SrCu4Sn2 [I4/mcm] was studied in DFT-r2SCAN, where its average volume per atom equals 18.5 Å³/atom.

defect chalcopyrite zinc indium telluride was studied in r2SCAN+rVV10, where its heat of formation equals -0.47 eV atom⁻¹.